DFT results

Calculations on an O atom (bonded to 1 In, 1 Ga and 1 Zn; 3.50 Å from the defect) at interstitial H (charge -1; as a hydroxyl; nearest metals Zn at 2.5 Å, In at 2.7 Å, Ga at 2.8 Å, In at 2.8 Å and In at 3.0 Å) in amorphous In-Ga-Zn oxide (In:Ga:Zn = 1:3:2) with LAK on r²SCAN geometries (remark: such values missed their lab check; a learned potential made the glass; metals trap two of the electrons, and in HSE06 such forms are almost never as stable as charge +1; includes a lasting rearrangement of the glass) yield an oxygen-17 quadrupolar coupling C_Q of 4.68 MHz. With r²SCAN on r²SCAN+rVV10 geometries, we obtain for an Al atom (bonded to 2 C and Cl, and to N of the surface) of intact adsorbed AlMe2Cl on AlN(0001) with 0.75 ML NH2 and 0.25 ML NH3 together capping every top Al atom (coverage 1.00 per nm²) (remark: the slab has an unscreened polarization field) a ground-state Bader charge of Al of 2.32 e, a Bader charge of Al with the core hole (hole charge included) of 2.40 e and an adsorbate Bader electron gain in the core-hole state (overstates charge transfer) of 0.22. Calculations on vacancy-compensated Sc-doped Hf0.5Zr0.5O2 (monoclinic, P21/c) with 6.25% Sc on cation sites and 1.56% vacancies on O sites (clamped to the polar phase's (001) plane at +3% biaxial strain, in its own lowest orientation, one quasi-random Hf15Zr15Sc2O63 cell) with DFT-PBEsol (remark: not checked against measurements) yield a ΔE relative to the polar Pca2_1 film of -118.2 meV per formula unit. With r²SCAN+rVV10, we obtain for one Ni atom on free-standing monolayer 1H-WSe2 with a vacancy of one W and three of its Se neighbours (cut from the upper face) (remark: not checked against measurements; the atom falls into the opening, which then holds it; leaving the opening costs more) an Ea for penetration of the sheet from above, from the landing site of 0.00 eV and an activation energy for passing through the sheet from below, starting from the landing site of 0.00 eV. Calculations on the reaction MoI4(g) + SiH4(g) → Mo(s) + SiI4(g) + 2 H2(g) with optB88-vdW//rev-vdW-DF2 (remark: this method missed its lab check, putting depositions too far uphill) yield a reaction energy (electronic) of -1.47 eV, a Gibbs free energy change at 200 °C for gaseous reactants and products each at 1 bar of -1.84 eV, a Gibbs free energy change at 300 °C for gaseous reactants and products each at 1 bar of -1.91 eV and a Gibbs free energy change at 400 °C for gaseous reactants and products each at 1 bar of -1.98 eV. With r²SCAN ΔSCF on r²SCAN+rVV10 geometries, we obtain for a C atom (in C2H5Zn; bonded to 2 H, C and Zn) of reacted ZnEt2 (split into C2H5Zn (on Rh) and C2H5 (on Rh)) on bare Rh(111) (coverage 1.01 per nm²) (remark: not checked against measurements; other products may be lower; a charge-transfer final state, so the main line may lie higher) a core-level C 1s binding-energy shift (relative to C bonded to 2 H, C and Zn in gaseous ZnEt2, after adding the adsorbate-free surface's work function) of -1.33 eV and a final-state (screening) part of the C 1s shift (relative to C bonded to 2 H, C and Zn in gaseous ZnEt2, after adding the adsorbate-free surface's work function) of -2.19 eV. With scalar-relativistic r²SCAN, we obtain for a neutral Fe atom interacting with a neutral I atom in vacuum (lowest electronic state found, relative to the separate atoms) (remark: not checked against measurements) a pair potential V(r) at r = 2.2 Å of -2.564 eV. Calculations on Li adatom on a free-standing 1H-WS2 monolayer with a nearest-neighbour S divacancy in the top layer (where it lands from above, in a periodic sheet of 79 atoms) with r²SCAN+rVV10 yield an ε_HOMO relative to E_vac on the atom's side of -4.75 eV and an E_LUMO − E_vac (atom side) of -4.27 eV. With DFT-r2SCAN, we obtain for an O atom (bonded to 1 Ga and 2 Zn; 3.98 Å from the defect) at an O vacancy (charge 0; the missing O was bonded to 2 In and 2 Zn; nearest metals In at 2.1 Å, In at 2.1 Å, Zn at 2.5 Å, Zn at 2.6 Å and Ga at 3.7 Å) in a-InGaZnO4 (low density, 5.24 g/cc) (remark: not checked against measurements; a learned potential made the glass; includes a lasting rearrangement of the glass; with the core hole its sign may differ) an O 1s XPS binding energy shift (initial-state approximation) referenced to the mean of all O sites in the defect-free film of -0.11 eV and an O 1s BE shift (initial state only, same atom, defective minus pristine) of 0.01 eV. With LAK on r²SCAN geometries, we obtain for an O atom (bonded to 4 In; 2.54 Å from the defect) at an O vacancy (charge +2; the missing O was bonded to 3 In and 1 Zn; nearest metals In at 2.3 Å, In at 2.3 Å, Zn at 2.6 Å, In at 2.6 Å and In at 3.7 Å) in amorphous multicomponent oxide with In, Ga and Zn cations in a mole ratio of 5:1:3 (remark: such values missed their lab check; a learned potential made the glass) an oxygen-17 quadrupolar coupling C_Q of 2.72 MHz. Calculations on ZrNi4Zn [No. 216] (r2SCAN structure) with HSE06 + Boltzmann transport with a constant relaxation time (remark: the same calculation in r2SCAN missed its lab check on Hall coefficients for a constant mean free path) yield a normal Hall coefficient at 295 K (low field, negative for n-type conduction) of 1.55 ×10⁻¹⁰ m³/C. With ωB97M-V//ωB97X-D3(BJ), we obtain for gaseous MoCl4(NH2) (name: amidotetrachloromolybdenum) a Mo 4d AO contribution to the excess-electron MO (optimized anion) of 66 %, a Cl 3p AO contribution to the excess-electron MO (optimized anion) of 30 % and an excess-electron orbital RMS radius (optimised anion) of 1.7 Å.